Simulation summary

| crystal | space group | case | method | remark | result | lab value |
|---|---|---|---|---|---|---|
| amorphous In-Ga mixed oxide with a molar In-to-Ga ratio of 1:5 | - | O atom (bonded to 1 In and 2 Ga at 1.84 to 2.14 Å) (the lower in coupling of 2 such), quenched structure 3, no defects | HSE06 on r²SCAN geometries | such values missed their lab check; a learned potential made the glass | oxygen-17 quadrupolar coupling C_Q 4.71 MHz | - |
| Pd | Fm-3m | interstitial I, another low site, I next to 7 Pd, 1.79 Å from the nearest ideal Pd site | r²SCAN | run without spin, though r2SCAN would give the crystal moments | I LVM energy (lowest of 3 modes, fixed host) 24 meV; second-lowest of the three local vibrational mode energies of I (host atoms fixed) 26 meV; highest vibrational mode energy ħω of I (host atoms fixed) 26 meV | - |
| perovskite BaTiO3 with 2 K for Ba and 2 Ta for Ti in 8 formula units | - | one quasi-random cell, stress-free, space group Cm, pseudocubic axes a ≤ b ≤ c | PBEsol | the same calculation in PBEsol on the r2SCAN+rVV10 structure missed its lab check | high-frequency dielectric constant along a 5.80; high-frequency relative permittivity ε_∞ in the b direction 5.80; c-axis electronic dielectric constant 5.56 | - |
| m-O₂Zr | - | nitrogen–calcium complex (N_O–Ca_Zr), charge +2, spin 1/2, on the O site with 3 Zr at a mean 2.09 Å, about C1 symmetry, nucleus: Zr with 7 O at 2.03 to 2.27 Å and 1 N at 2.58 Å, 2.58 Å from the atom with the most spin | PBEsol on HSE06 geometries | - | e²qQ/h (⁹¹Zr) 36.3 MHz; Voronoi spin population of the atom 0.007 electrons | - |
| HF₂⁻-induced splitting of Si(OSiH₃)F₂-OSiH₃ (SiO₂ model cluster) at its Si–O bond under aqueous conditions | - | associative attack at 1 molar etchant, with 2 more water molecules included explicitly | r²SCAN-D4/SMD//B3LYP-D4 | this method missed its lab check | ΔG(separated reactants → reactant complex) at 25 °C 17.5 kJ/mol; ΔG of TS1 for Si-F bond formation at 25 °C with respect to the separate reactants 21.3 kJ/mol; ΔG(INT1, adduct) at 25 °C relative to separated reactants 0.1 kJ/mol; G(TS2) − G(separated reactants) for the Si–F bond-forming and H-transfer step at 25 °C 20.7 kJ/mol; Gibbs free energy of the second intermediate (adduct) relative to the separated reactants at 25 °C 11.5 kJ/mol; Gibbs energy ΔG at 25 °C of the third intermediate (an adduct) referenced to infinitely separated reactants -8.0 kJ/mol | - |
| amorphous 10:1:1 indium-gallium-zinc oxide | - | O atom (bonded to 3 In and 1 Zn at 2.02 to 2.25 Å), quenched structure 5, no defects | r²SCAN | such values missed their lab check; a learned potential made the glass; the sign means little, as η is near 1 | oxygen-17 quadrupolar coupling C_Q 2.13 MHz; η (EFG) 0.90 | - |
| Hf₀.₇₅Zr₀.₂₅O₂, tetragonal, S.G. P42/nmc, 6.25% of cation sites occupied by Ti | - | unstressed, disorder represented by a single Hf₂₃Zr₇Ti₂O₆₄ quasirandom cell | HSE06 on r²SCAN+rVV10 geometries | not checked against measurements | computed band gap (counting any defect levels) 5.2 eV | - |
| Ga₂O₃ (amorphous) | - | O atom (bonded to 3 Ga; 2.11 Å from the defect) at interstitial H (charge +1; as a hydroxyl; nearest metals Ga at 2.4 Å, Ga at 2.5 Å, Ga at 2.7 Å, Ga at 3.0 Å and Ga at 3.5 Å) | r²SCAN | not checked against measurements; a learned potential made the glass; includes a lasting rearrangement of the glass; without the cell's charged background, about 0.2 eV higher per unit of positive charge; with the core hole its sign may differ | initial-state O 1s core-level binding energy shift relative to the O average in the defect-free film 0.09 eV; O 1s binding energy shift without final-state effects, relative to the same atom in the absence of the defect -0.21 eV | - |
| amorphous In-Zn oxide (In:Zn = 1:2) | - | 12 O atoms (those within 4 Å of the defect) at an O vacancy (charge +2; the missing O was bonded to 4 Zn; nearest metals Zn at 2.0 Å, Zn at 2.1 Å, Zn at 2.3 Å, Zn at 2.5 Å and Zn at 3.5 Å) | r²SCAN | not checked against measurements; a learned potential made the glass; includes a lasting rearrangement of the glass; without the cell's charged background, about 0.2 eV higher per unit of positive charge | average initial-state O 1s core-level binding energy shift relative to the same atoms in the defect-free structure 0.14 eV | - |
| ScAl7N8 | Cm | Mn on Sc's site, an ordered alloy | r²SCAN with HSE06 band edges | less sure for a partly filled d or f shell; the host's gap may be too narrow; this method missed its lab check | double donor level (2+/1+) above E_v 1.52 eV; double donor level (2+/1+) below E_c 3.83 eV; donor level (1+/0) above E_v 2.12 eV; donor ionization energy (1+/0) 3.23 eV; acceptor ionization energy (0/1-) 2.88 eV; acceptor level (0/1-) below E_c 2.47 eV | - |
| amorphous In-Ga mixed oxide with a molar In-to-Ga ratio of 2:1 | - | O atom (bonded to 1 In and 2 Ga; 2.80 Å from the defect) at an O vacancy (charge +2; the missing O was bonded to 3 In and 1 Ga; nearest metals In at 2.3 Å, Ga at 2.4 Å, In at 2.5 Å, In at 3.2 Å and Ga at 3.5 Å) | r²SCAN | such values missed their lab check; a learned potential made the glass | oxygen-17 quadrupolar coupling C_Q 4.52 MHz; η (EFG) 0.22 | - |
| amorphous In-Zn mixed oxide with a molar In-to-Zn ratio of 2:1 | - | O atom (bonded to 2 In and 2 Zn; 3.52 Å from the defect) at interstitial H (charge +1; as a hydroxyl; nearest metals Zn at 2.4 Å, In at 2.6 Å, Zn at 2.8 Å, In at 2.9 Å and In at 2.9 Å) | LAK on r²SCAN geometries | such values missed their lab check; a learned potential made the glass | oxygen-17 quadrupolar coupling C_Q 1.43 MHz | - |
| the gas-phase ion-pair formation e⁻ + W(CO)4(NMe3) → W(CO)3(NMe3)⁻ + CO⁺ + e⁻ | - | - | r²SCAN-D4//ωB97X-D3(BJ) | not checked against measurements | thermodynamic threshold energy at 0 K 14.84 eV | - |
| the reaction Ir(C2H4)2(acac)* + H* → Ir(C2H4)2* + Hacac* on Ir(211) precovered with 5.5 H per nm² | - | 1.82 nm² cell, Hacac: acetylacetone (enol), acac: acetylacetonate | optB88-vdW//rev-vdW-DF2 | the same calculation in rev-vdW-DF2 missed its lab check on clean surfaces' barriers; the barrier may be too low, as DFT didn't follow the whole path; DFT didn't follow the whole path | E_a relative to separately adsorbed reactants 0.83 eV | - |
| SiO₂/GaN (polar faces) | - | Ga atom (bonded to 3 N at 1.93 to 1.99 Å and 1 O at 1.96 Å; bonded to the added O; 0.8 Å into the GaN from the interface at the Ga face (0001) of GaN) at a Ga dangling bond (backed by three N) with added O (charge -1; 0.2 Å into the GaN from the interface at the Ga face (0001) of GaN) in a stack | r²SCAN ΔSCF on HSE06 geometries | atoms' shifts narrowly missed their lab check; one small model of the interface | change in the same atom's Ga 2p binding energy on introducing the defect 0.07 eV | - |
| Mo(110)-(2×1)-O surface, 0.5 ML O in threefold hollows | - | band of the antisymmetric Mo-N stretch of NH bonded to two Mo and N (mixed with the skeletal bend at NH bonded to two Mo and N; one mode per cell) at the reacting site after the step N2H4 → NHNH2* + H* (N2H4 dissociates at a bond to H), 1.1 nm² supercell | rev-vdW-DF2 | the product may have lower forms | bond length averaged over the stretching bonds 2.144 Å | - |
| gaseous YCl3(NCMe) | - | name: (acetonitrile)trichloroyttrium | PBE0-D3(BJ)//ωB97X-D3(BJ) | not checked against measurements | adiabatic electron affinity (rearranged anion) 1.55 eV; VDE of the rearranged anion 3.54 eV | - |
| amorphous Ga-Zn mixed oxide with a molar Ga-to-Zn ratio of 1:2 | - | O atom (bonded to 1 Ga and 3 Zn; 2.93 Å from the defect) at an O vacancy holding one H (charge +1; as H on metal; the missing O was bonded to 2 Ga and 1 Zn; nearest metals Ga at 2.1 Å, Zn at 2.3 Å, Ga at 2.4 Å, Ga at 3.0 Å and Zn at 3.2 Å) | r²SCAN | not checked against measurements; a learned potential made the glass; includes a lasting rearrangement of the glass; without the cell's charged background, about 0.2 eV higher per unit of positive charge; with the core hole its sign may differ | initial-state O 1s core-level binding energy shift relative to the O average in the defect-free film 0.27 eV; O 1s binding energy shift without final-state effects, relative to the same atom in the absence of the defect 0.42 eV | - |
| Pd₂Si | P6̄2m | Fe₂P-type | PBEsol | - | length of lattice vector a 6.469 Å; c 3.449 Å | a = 6.49, c = 3.45 Å (C22 type) |
| w-AlN | - | antimony at the nitrogen position, charge +1, spin 1/2, about C3v symmetry, nucleus: N with 4 Al at 1.87 to 1.90 Å, 3.07 Å from the atom with the most spin, mean of 3 alike | PBEsol on HSE06 geometries | - | ¹⁴N isotropic hyperfine coupling constant 10.5 MHz; ¹⁴N dipolar HFCC A_dip (A∥ = A_iso + 2A_dip) 3.87 MHz; e²Qq/h (¹⁴N) 0.37 MHz; Voronoi spin population of the atom 0.079 electrons | - |
| clean W(110) | - | C atom (bonded to 3 H and Al, and to W of the surface; one of 3 alike) of intact adsorbed AlMe3, coverage 0.88 × 10¹⁴ cm⁻² | r²SCAN+rVV10 | at best metastable, as a reacted form is lower | d_min(C–H) 1.09 Å; C-H bond length (max) 1.12 Å; bond distance R(C–Al) 2.00 Å; distance from adsorbate C to the bonded surface W atom 2.64 Å; vertical offset Δz from the highest non-H atom of the pre-adsorption surface 2.7 Å | - |
| the gas-phase ligand exchange ReF6 + AlH3 → ReHF5 + AlH2F | - | - | PW6B95-D3(BJ)//ωB97X-D3(BJ) | not checked against measurements; strong spin-orbit coupling is left out | transition-state enthalpy at 298 K relative to the separated reactants, doublet path, step 1 of 2 -12.6 kJ/mol | - |
| Si-Ge bond oxidation in an aqueous medium with H₂SO₅ as the oxidizing agent (SiGe represented by a SiH(OH)₂-GeH₃ cluster) | - | 1 mol dm⁻³ preassociated etchant, 3 further water molecules treated explicitly, oxidation in more than one elementary step | LC-ωPBE-D3(BJ)/SMD//B3LYP-D4 | this method missed its lab check | ΔG(separated reactants → reactant complex) at 25 °C 12.9 kJ/mol; relative Gibbs free energy of TS1 (Si-O bond forming and 2 H transfers, 25 °C, separated reactants set to zero) 49.9 kJ/mol; ΔG(INT1, adduct) at 25 °C relative to separated reactants 46.4 kJ/mol; Gibbs free energy of the second intermediate (adduct) relative to the separated reactants at 25 °C 40.0 kJ/mol; TS3 Gibbs energy relative to the separated reactants at 25 °C (Ge-O formation, Si-Ge rupture, O-O rupture, H transfer) 94.7 kJ/mol; relative Gibbs energy of the post-reaction complex (25 °C, separated reactants as zero) -472.0 kJ/mol | - |
| ZnO (P63mc) with P on 2.78% of the Zn sites (1.2×10²¹ cm⁻³) | - | periodic array of neutral dopants, at the undoped r2SCAN lattice, site symmetry m, no spin-orbit coupling | r²SCAN | the same calculation in HSE06 missed its lab check; another form is close in energy, and other methods may prefer it | Fermi level position above the VBM 2.473 eV; energy upshift ΔE of the fundamental absorption edge 1.377 eV; electron conductivity effective mass 0.513 m_0; plasma energy E_p without background dielectric screening 1.78 eV | - |
| H-terminated C(001)-2×1 diamond | - | neutral Al atom on C's site, surface cell area 1.01 nm² | r²SCAN+rVV10 | - | mean Al–host bond length d_avg at a site in the second atomic layer 1.94 Å; mean nearest-neighbour Al–host distance in the third atomic layer, between dimer rows 2.06 Å; average Al bond length to host neighbours, layer 4 (between dimer rows) 2.05 Å; mean distance from aluminum in the sixth atomic layer to its bonded host neighbours 2.10 Å; mean Al–host bond distance, layer 1, with the site's H absent 2.15 Å | - |
| a single In adatom at a B step (with a triangular microfacet) of Pt(111) | - | - | transition-state theory on RPBE with PBEsol's prefactor | the same calculation in r2SCAN+rVV10 missed its lab check on barriers; the program warned about an electronic state; the prefactor is assumed, and may be tenfold off | exchange rate per path for step descent at 25 °C 0.018 s⁻¹; exchange rate per path for step descent at 100 °C 11 s⁻¹; exchange rate per path for step descent at 250 °C 17000 s⁻¹; exchange rate per path for step descent at 400 °C 1e+06 s⁻¹ | - |
| hydroxylated wurtzite ZnO(0001) surface with 5.6 OH per nm² in bridge sites | - | surface O atom (bonded to Zn, and to Ga of the adsorbate; accepting an H bond from O; 0.6 Å above the adsorbate-free surface's top heavy atom) beside the adsorbed product of the step O-H* + Ga(NMe2)3 → O-Ga(NMe2)2* + HNMe2, coverage 0.92 × 10¹⁴ cm⁻² | r²SCAN on r²SCAN+rVV10 geometries | the slab has an unscreened polarization field; the product may have lower forms | Bader atomic charge q(O) in the electronic ground state -1.28 e; Bader charge of O with the core hole (hole charge included) -0.77 e | - |
| gaseous SbH(tBu)2 | - | name: bis(tert-butyl)hydridoantimony | binary-encounter-Bethe (BEB) theory on G0W0 levels//ωB97X-D3(BJ) | this method missed its lab check | total electron ionization (EI) cross-section maximum 29.5 Å² | - |
| Ga on Si's site near the interface of SiO2 on the polar faces of Al0.25Ga0.75N | - | 3.7 Å into the amorphous SiO2 from interface 1, the metal face, (0001), of Al0.25Ga0.75N against SiO2, at a site bonded to 4 O | HISS | one site in one model; shallow levels aren't counted | stable charge state across the Al₀.₂₅Ga₀.₇₅N band gap -1 e | - |
| NH₂ on the (0001) face of ruthenium precovered by N,N′-dimethylacetamidinate at 1.9 per nm² | - | 1.59 nm² cell, Me-amd: N,N'-dimethylacetamidinate | optB88-vdW//rev-vdW-DF2 | the same calculation in rev-vdW-DF2 missed its lab check on clean surfaces | reaction energy of formation from gaseous NH₃ and gaseous H₂ -0.59 eV | - |
| α-SiO₂(0001) (quartz, bare siloxane termination + 3.5 adsorbed HCl per nm²) | - | surface unit cell of 1.44 nm² | r²SCAN+rVV10 | a rebuilt layer, which a real surface needn't reach | number of broken back bonds per cell 20 | - |
| HfSi2 | Cmcm | free-standing 0.97 nm thick (010) film, 6 atomic layers, both faces Si-terminated and cut 2.10 Å above the next Hf layer | r²SCAN | - | separation of atomic planes 1 and 2 from the top after relaxation 2.189 Å; separation of atomic planes 2 and 3 from the top after relaxation 0.692 Å; separation of atomic planes 3 and 4 from the top after relaxation 1.604 Å | - |